Task: estimate the HSE06 result for antiperovskite Sr₃GeO (space group Pnma).
Answer: calculated min. direct gap 0.78 eV

Q: What does HSE06 give for calcite-type ScBO3 (space group R-3c)?
A: The calculated min. direct gap is 6.30 eV.

Task: estimate the r2SCAN+rVV10 result for Na2CdSnSe4 (space group Pmn21).
Answer: calculated min. direct gap 1.46 eV

Task: estimate the HSE06 result for SmAlO3 (space group Pnma) (remark: 4f levels left out).
Answer: calculated min. direct gap 6.37 eV

Q: What does r2SCAN+U give for ScInF6 (space group R-3)?
A: The calculated min. direct gap is 6.91 eV.

Q: What does HSEsol give for TlBSe3 (space group Cc)?
A: The calculated min. direct gap is 2.13 eV, the ρ is 6.30 g/cc and the energy above the lowest-energy combination of other phases is 1 meV per atom.

Q: What does HSE06 give for TlSr2TaO6 (space group P21/c)?
A: The calculated min. direct gap is 4.14 eV.

Task: estimate the r2SCAN+U result for KPbFe2O3F3 (space group Pc).
Answer: calculated min. direct gap 3.02 eV

Task: estimate the HSE06+D3 result for Nb₄O₅I₁₀ (space group P2).
Answer: calculated min. direct gap 1.44 eV, calculated band gap with SOC 1.33 eV, ρ 5.17 g/cc and energy above the lowest-energy combination of other phases 37 meV per atom

Task: estimate the HSE06 result for BeHgF₄ (space group Fddd).
Answer: calculated min. direct gap 5.22 eV

Task: estimate the HSE06 result for ZrH₂Si₂O₅ (space group C2).
Answer: calculated min. direct gap 6.94 eV

Task: estimate the r2SCAN+U result for LiFeF4 (space group I-4).
Answer: calculated min. direct gap 4.67 eV

Task: estimate the r2SCAN+U result for Na2NiFeO4 (space group Pc).
Answer: calculated min. direct gap 0.68 eV

Q: What does HSE06 give for Mg₂O₃H₃Cl (space group Pm)?
A: The calculated min. direct gap is 5.52 eV.

Q: What does HSE06 give for BaGeBr₄ (space group P2₁)?
A: The calculated min. direct gap is 4.14 eV.

Q: What does HSEsol give for BaCaI4 (space group P212121)?
A: The calculated min. direct gap is 4.63 eV, the ρ is 4.62 g/cc and the energy above the lowest-energy combination of other phases is 54 meV per atom.

Q: What does HSE06 give for InBaLiAs₂ (space group I-4m2)?
A: The calculated min. direct gap is 0.95 eV.

Task: estimate the HSE06 result for Pb₃Te₂Se (space group Imm2).
Answer: calculated min. direct gap 0.95 eV

Q: What does HSE06 give for GaVO4 (space group I-4)?
A: The calculated min. direct gap is 5.24 eV.

Task: estimate the PBE result for AcSbTe (space group Pnma).
Answer: calculated min. direct gap 0.68 eV

Q: What does HSE06 give for Li9(CN2)4(N3) (space group I-4)?
A: The calculated min. direct gap is 5.07 eV.

Task: estimate the HSE06 result for DySI (space group Pmmn) (remark: 4f levels left out).
Answer: calculated min. direct gap 3.40 eV

Task: estimate the r2SCAN+D4 result for Ag₂Lu₂OSe₃ (space group P2₁).
Answer: calculated min. direct gap 1.27 eV

Task: estimate the r2SCAN+rVV10 result for Ba(OH)₂·H₂O (space group Pnn2).
Answer: calculated min. direct gap 4.73 eV

Q: What does HSE06 give for RbAlSe₂O₈ (space group P-3m1)?
A: The calculated min. direct gap is 5.24 eV.

Q: What does HSE06 give for TaTl₂RbS₄ (space group Ama2)?
A: The calculated min. direct gap is 3.45 eV.

Task: estimate the r2SCANh result for LuRbO₂ (space group P6₃/mmc).
Answer: calculated min. direct gap 5.02 eV and ρ 7.51 g/cc
Experimentally, LuRbO2 (R-3m) has a density of 7.6 g/cm³.

Q: What does HSE06 give for Ta₂ScKO₇ (space group I-4m2)?
A: The calculated min. direct gap is 4.43 eV, the ρ is 6.54 g/cc and the energy above the lowest-energy combination of other phases is 36 meV per atom.

Q: What does r2SCAN give for AlAgF₅ (space group C2/c)?
A: The calculated min. direct gap is 0.89 eV.

Task: estimate the r2SCAN+U result for Al₂MnNiO₆ (space group R3).
Answer: calculated min. direct gap 2.94 eV

Task: estimate the HSE06 result for sodium lanthanum oxide (space group I4₁/amd).
Answer: calculated min. direct gap 4.74 eV

Task: estimate the HSE06 result for Ta₂Hf₄O₁₃ (space group P1).
Answer: calculated min. direct gap 4.95 eV, ρ 10.72 g/cc and energy above the lowest-energy combination of other phases 18 meV per atom